First-principles data

We ran r2SCAN on an O atom (bonded to 1 Ga and 2 Zn at 1.82 to 1.95 Å) (the highest in coupling of 3 such) in a-GaZnO (Ga:Zn = 1:1) (defect-free, quenched sample 5) (remark: such values missed their lab check; a learned potential made the glass) and found that its nuclear quadrupole coupling constant C_Q of ¹⁷O is 4.96 MHz and its quadrupolar asymmetry parameter η_Q is 0.51.

When a dangling bond on an O atom bonded to two Hf, near the interface between amorphous HfO2 and 1L MoS2 (1.4 Å into the amorphous HfO2 from interface 2, total charge 0, reaction: O-H + H′2 → O-H′ + HH′) is calculated with HSE06+D3(BJ) (remark: one path at one site in one model; not checked against measurements), the E_IS − [E(neutral passivated site) + E(H2, gas)] is 0.09 eV, the energy of the transition state with respect to a lone neutral passivated site and a free H2 molecule is 1.40 eV and the relative energy of the final state (zero = neutral passivated site alone + H2 gas) is 0.06 eV.

When the aqueous reaction [Ag(SO4)(H2O)3]⁻ + SO4²⁻ → [Ag(SO4)2]³⁻ + 3 H2O (ligand, in any protonation state: sulfate) is calculated with PBE0-D3(BJ)/SMD//B3LYP-D4 with no outer waters (remark: the same calculation in ωB97M-V/SMD missed its lab check; the method's mean absolute error on like measurements is 10.0 log units; a structure keeps a stray imaginary mode), the log stability constant (log₁₀ K) at 25 °C is 3.0.

We ran r²SCAN ΔSCF on r²SCAN+rVV10 geometries on a Ge atom (bonded to 4 O, and to Cu of the surface) of intact adsorbed Ge(OMe)4 on bare Cu(111) slab (coverage 1.14 per nm²) (remark: not checked against measurements; a 3p hole stands in for the 3d one; at best metastable, as a reacted form is lower) and found that its core-level Ge 3d5/2 binding-energy shift (relative to Ge bonded to 4 O in gaseous Ge(OMe)4, after adding the adsorbate-free surface's work function) is -2.83 eV, its initial-state part of the Ge 3d5/2 shift (relative to Ge bonded to 4 O in gaseous Ge(OMe)4, after adding the adsorbate-free surface's work function) is 0.01 eV and its final-state (screening) part of the Ge 3d5/2 shift (relative to Ge bonded to 4 O in gaseous Ge(OMe)4, after adding the adsorbate-free surface's work function) is -2.84 eV.

When a vacancy–hydrogen defect pair (Vac_{Ti}–H_{i}) in TiAl3 [I4/mmm] (D022 structure) is calculated with PBEsol (remark: not checked against measurements), the formation energy above that of the most favorable H site, at the Al-rich extreme where the formation energy of a native defect falls to zero is 0.59 eV, the formation energy above that of the most favorable H site, at the Ti-rich extreme where the formation energy of a native defect falls to zero is 2.46 eV and the formation energy relative to the most stable H site, at the midpoint of the chemical potential range is 1.52 eV.

When the post-reaction complex of the gas-phase protolysis TaH3(CH3O)2 + H2 → TaH4(CH3O) + CH3OH (singlet) is calculated with ωB97X-D3(BJ), the H–O separation for the bond created by the reaction is 0.97 Å and the H-O MBO (bond formed on reaction) is 0.94.

When vanadium incorporated on the zinc sublattice in B4 ZnO (charge +1, spin 1, about C3v symmetry, nucleus: Zn with 4 O at 1.96 to 2.02 Å, 3.26 Å from the atom with the most spin, mean of 3 alike) is calculated with HSE06 (remark: the isotropic part lacks core polarization), the ⁶⁷Zn principal hyperfine coupling constant (smallest in magnitude) is 1.92 MHz, the ⁶⁷Zn principal hyperfine coupling constant (intermediate in magnitude) is 2.02 MHz and the largest-magnitude principal value of the ⁶⁷Zn hyperfine tensor is 2.45 MHz.

When the reaction W(CO)6(g) + 9/2 N2H4(g) → W(s) + 6 HCN(g) + 3/2 N2(g) + 6 H2O(g) is calculated with rev-vdW-DF2 (remark: this method missed its lab check, putting depositions too far uphill), the ZPE-uncorrected reaction energy (electronic energies only) is 1.71 eV, the free energy change of the reaction at 200 °C, 1 bar of each gas is -4.74 eV, the free energy change of the reaction at 300 °C, 1 bar of each gas is -5.91 eV and the free energy change of the reaction at 400 °C, 1 bar of each gas is -7.08 eV.

We ran PBEsol ΔSCF on r²SCAN geometries on a carbon–beryllium defect pair (C_{B}–Be_{B}) in cubic BN (charge 0, atom: Be with 4 N at 1.64 to 1.68 Å, part of the defect) (remark: such values missed their lab check, which had only other elements) and found that its Be 1s BE shift referenced to the beryllium-on-boron defect with charge -1 is 0.79 eV.

We ran PBEsol ΔSCF on r²SCAN geometries on interstitial Ir in wurtzite GaN [P63mc] (charge -1, atom: N with 3 Ga at 1.85 to 1.95 Å and 1 Ir at 2.10 Å, 2.1 Å from the defect) (remark: such values missed their lab check) and found that its N 1s core-level shift relative to the perfect crystal is -1.33 eV.

When a nitrogen–tin defect pair (N_{i}–Sn_{Hf}) in m-HfO2 (charge 0, spin 1/2, about C1 symmetry) is calculated with DD-PBE0 on HSE06 geometries, the net spin magnetization summed over all Hf sites is 0.03 electrons, the net spin magnetization summed over all N sites is 0.54 electrons, the net spin magnetization summed over all O sites is 0.44 electrons and the net spin magnetization summed over all Sn sites is 0.00 electrons.

When iridium incorporated on the vanadium sublattice in AlV2C [P63/mmc] is calculated with r2SCAN (remark: not checked against measurements), the Ir impurity formation energy, referenced to bulk Ir and bulk V is 1.42 eV.

We ran PBEsol on a single Al adatom on monolayer 1T-SnS2 (unreacted with the surface) (remark: the same calculation in r2SCAN+rVV10 missed its lab check; the intact adatom is only metastable) and found that its energy required to remove the adatom from the surface to vacuum as a free atom is 2.91 eV.

When the precursor complex in the gas-phase ligand metathesis of Sn(CH3)Cl3 with Al(CH3)3 giving Sn(CH3)2Cl2 and Al(CH3)2Cl (singlet) is calculated with ωB97X-D3(BJ), the ΔS with respect to the free reactants at 298 K and 1 bar is -165.8 J/(mol K) and the net Hirshfeld charge on the first reactant moiety is 0.21 e.

We ran HSE06 on a Si dangling bond (backed by two Si and one O) near the interface of HfO2 on Si(001) (0.4 Å into the Si from interface 1, the upper (001) face of Si against HfO2, total charge 0, reaction: Si-H → H in one of that atom's back bonds) (remark: one path at one site in one model; this method missed its lab check) and found that its forward energy barrier is 1.94 eV, its E_TS − E_FS is 0.07 eV and its reaction energy (negative = exothermic) is 1.87 eV.

We ran rev-vdW-DF2 on near-surface diffusion of H deeper into Co/Si-terminated CoSi2(110) (1.2 H atoms/nm², from its most stable site up to 2.15 Å deep to that 2.15 to 4.3 Å deep) (remark: not checked against measurements; not the effective barrier, as the route passes a lower minimum that would trap the atom) and found that its transition-state energy relative to the initial state, excluding zero-point energy is 0.26 eV.

We ran LAK on r²SCAN geometries on an O atom (bonded to 4 In; 3.06 Å from the defect) at an O vacancy holding one H (charge -1; as H on metal; the missing O was bonded to 2 In and 2 Zn; nearest metals Zn at 1.7 Å, In at 1.8 Å, Zn at 2.0 Å, In at 2.4 Å and In at 3.5 Å) in amorphous In-Ga-Zn-O (In:Ga:Zn = 2:1:3) (remark: such values missed their lab check; a learned potential made the glass; it may ionize in a larger cell; metals trap two of the electrons, and in HSE06 such forms are almost never as stable as charge +1) and found that its nuclear quadrupole coupling constant C_Q of ¹⁷O is 1.31 MHz.

We ran transition-state theory with Eckart tunneling on PW6B95-D3(BJ)//ωB97X-D3(BJ) on the gas-phase reaction WF6 + SiCl(OSiH3)3 → WClF5 + SiF(OSiH3)3 (second reactant: a molecular model of a chloride; surface modeled: silica) (remark: not checked against measurements) and found that its log10 k_HPL at 100 °C (k in cm³/molecule/s) is -32.2, its log10 k_HPL at 200 °C (k in cm³/molecule/s) is -28.7, its log10 k_HPL at 300 °C (k in cm³/molecule/s) is -26.5 and its log10 k_HPL at 400 °C (k in cm³/molecule/s) is -24.9.

We ran rev-vdW-DF2 on the reaction Cu(C2H5)* + H* → Cu* + C2H6* on Al/Cu-terminated η2-CuAl(001) (axes b < c < a) and found that its d_TS(Cu-C), breaking bond is 2.11 Å, its forming C-H bond distance at the TS is 1.65 Å, its absolute value of the transition-state imaginary frequency, frozen slab is 1047 cm-1, its Q_ads^TS (Bader, net) is -0.62 e and its ZPVE correction to the forward barrier height is 0.01 eV.

We ran rev-vdW-DF2 on the reaction [CH3][N]1[SiH]2[N]([CH3])[C]12[CH3]* → cyclo[C(CH3)N(CH3)SiHN(CH3)]* on Ni(111) (remark: it probably has a faster way to split; further bonds break past the saddle) and found that its d_TS(Si-C), breaking bond is 2.58 Å, its absolute value of the transition-state imaginary frequency, frozen slab is 126 cm-1, its Q_ads^TS (Bader, net) is 0.38 e and its ZPVE correction to the forward barrier height is 0.00 eV.

We ran r2SCAN on the 24 Zn atoms in a-GaZnO (Ga:Zn = 2:1) (defect-free, quenched sample 3) (remark: such values missed their lab check; a learned potential made the glass) and found that its ⁶⁷Zn C_Q magnitude averaged over all sites is 23.3 MHz, its mean zinc-67 quadrupolar coupling magnitude C_Q for the 16 atoms with 4 oxygen nearest neighbours is 23.9 MHz and its mean zinc-67 quadrupolar coupling magnitude C_Q for the 5 atoms with 5 oxygen nearest neighbours is 19.3 MHz.

We ran TASK on N on Si's site with added H near the interface of nitrided SiO2 on 4H-SiC(11-20) (2.3 Å into the 4H-SiC from interface 1) (remark: one site in one model; one charge is only metastable; the passivant doesn't stay bonded at the defect; includes a wider rearrangement of the stack; the same calculation in HSE06 missed its lab check) and found that its 0/-1 CTL referenced to the 4H-SiC VBM is 5.43 eV and its 0/-2 CTL referenced to the 4H-SiC VBM is 3.99 eV.

We ran r2SCAN on an H atom (neighbours Ga at 1.53 Å (which has 3 O); nearest O at 2.35 and 2.58 Å) at an O vacancy holding one H (charge -1; as H on metal; the missing O was bonded to 2 Ga and 1 Zn; nearest metals Ga at 1.6 Å, Zn at 1.7 Å, Ga at 1.9 Å, Ga at 2.9 Å and Zn at 3.4 Å) in amorphous In-Ga-Zn-O (In:Ga:Zn = 1:3:2) (remark: such values missed their lab check, which had only other elements; a learned potential made the glass; it may ionize in a larger cell; metals trap two of the electrons, and in HSE06 such forms are almost never as stable as charge +1) and found that its ²H quadrupole coupling constant C_Q is 0.080 MHz and its quadrupolar asymmetry parameter η_Q is 0.08.

When zb-GaN:Mg,W with Mg on 12.5% and W on 4.17% of cation sites (stress-free, one quasi-random Ga40Mg6W2N48 cell) is calculated with HSE06 on r²SCAN+rVV10 geometries (remark: this method missed its lab check), the calculated bandgap (counting any defect levels) is 2.07 eV.

When a Zn atom (bonded to 3 O; to 4 O without the defect; 2.31 Å from the defect) at an O vacancy with one H 2.9 Å away (charge -1; as H on metal; the missing O was bonded to 1 In, 1 Ga and 2 Zn; the metals nearest to the vacant site are Ga at 1.7 Å, In at 1.9 Å, Zn at 2.2 Å, Zn at 2.3 Å and In at 3.6 Å) in amorphous In-Ga-Zn-O (In:Ga:Zn = 3:2:1) is calculated with r2SCAN (remark: not checked against measurements; a learned potential made the glass; it may ionize in a larger cell; metals trap two of the electrons, and in HSE06 such forms are almost never as stable as charge +1; without the cell's charged background, about 0.2 eV higher per unit of positive charge; with the core hole its sign may differ), the Zn 1s XPS binding energy shift (initial-state approximation) referenced to the mean of all Zn sites in the defect-free film is 0.85 eV and the initial-state contribution to the Zn 1s binding energy shift, referenced to the same atom with no defect present is 0.73 eV.

When AlAs [F-43m] (under a constant hydrostatic pressure of 8 GPa, in shear on (111) along [11-2], other stresses relaxed, stress and strain counted from the hydrostatic state) is calculated with r2SCAN, the minimum phonon frequency over q-points commensurate with a small supercell at a shear strain of 28% (excluding acoustic modes at Γ, imaginary given as negative) is 1.87 THz.

We ran HSE06 on free-standing 2H-MoS2 ML with Ni at one Mo site and an H atom adsorbed beside it (remark: such sites, shapes and spins missed their lab check) and found that its shortest Ni–S bond length, charge state -2 is 2.19 Å, its Bader net charge on nickel in charge state -2 is 0.59 e, its shortest H–S bond length, charge state -2 is 1.35 Å, its elevation of the hydrogen atom above the sheet's outer plane of atoms with charge -2 is 1.12 Å and its Bader net charge on hydrogen in charge state -2 is -0.03 e.

When a sulfur–sulfur defect pair (S_{Si}–S_{Si}) in diamond cubic Si (in its lowest form at each charge) is calculated with r2SCAN, the lowest principal value of the force dipole tensor at defect charge q = +1, Fermi level at the top of the valence band (positive when it dilates the crystal) is -4.5 eV, the P_2 (principal elastic dipole components ordered P_1 ≤ P_2 ≤ P_3, positive = expansive), q = +1, E_F = E_VBM is -4.5 eV and the most positive principal value of the elastic dipole tensor for charge state +1, Fermi level pinned at the VBM (positive for an expansive defect) is 8.7 eV.

We ran HSE06-D3(BJ)//r²SCAN+rVV10 on the etch step *Zr + *OH + HF(g) + HF(g) → *Zr-F + HF(g) + H2O(g) (HF turning OH into H2O, with a second HF as the proton's relay) on hydroxylated monoclinic ZrO2(-111) with 2.3 terminal OH, 2.3 bridging OH and 2.3 H2O per nm² (1.33 nm² cell) and found that its calculated E_gap (thin slab, incl. surface states, before reaction) is 5.58 eV, its vacuum-aligned HOMO level of the starting slab is -7.37 eV, its energy of the lowest unoccupied state of the initial slab, referenced to vacuum is -1.79 eV, its calculated band gap E_g of the thin slab after reaction (surface states included, any gas-phase product removed) is 5.57 eV, its vacuum-referenced energy of the slab's highest occupied state after reaction and desorption of any volatile product is -7.50 eV and its vacuum-referenced energy of the slab's lowest unoccupied state after reaction and desorption of any volatile product is -1.93 eV.

We ran HISS on vanadium (V, which isn't a vacancy) on Si's site in Si2N2O [Cmc21] (net spin 0 μB at charge +1 and 1 μB at charge 0) (remark: this method missed its lab check) and found that its ε(0/1+) − E_v is 1.66 eV and its E_c − ε(0/1+) is 5.77 eV.

When gaseous MoCl3(PMe3)2 (name: trichlorobis(trimethylphosphine)molybdenum) is calculated with G0W0@ωB97X-D3(BJ)//ωB97X-D3(BJ) (remark: not checked against measurements), the binding energy of the occupied level numbered 19 from the HOMO, degenerate sets counted once is 12.8 eV, the binding energy of the occupied level numbered 20 from the HOMO, degenerate sets counted once is 14.3 eV, the binding energy of the occupied level numbered 21 from the HOMO, degenerate sets counted once is 14.8 eV, the binding energy of the occupied level numbered 22 from the HOMO, degenerate sets counted once is 15.4 eV, the binding energy of the occupied level numbered 23 from the HOMO, degenerate sets counted once is 15.8 eV and the binding energy of the occupied level numbered 24 from the HOMO, degenerate sets counted once is 16.2 eV.

We ran DD-r²SCAN on Pd on In's site in zinc-blende InP [F-43m] (net spin 2 μB at charge -1 and 1 μB at charge -2) (remark: the spin is unsure; such values missed their lab check) and found that its reorganization energy in charge state -1, from the optimized geometry of charge state -2 is 0.17 eV, its Huang-Rhys parameter for charge state -1, from the relaxed geometry of charge state -2 is 13, its effective harmonic phonon energy of the q = -1 potential energy curve in the -1/-2 configuration coordinate diagram is 12 meV, its reorganization energy in charge state -2, from the optimized geometry of charge state -1 is 0.16 eV, its Huang-Rhys parameter for charge state -2, from the relaxed geometry of charge state -1 is 12 and its effective harmonic phonon energy of the q = -2 potential energy curve in the -1/-2 configuration coordinate diagram is 12 meV.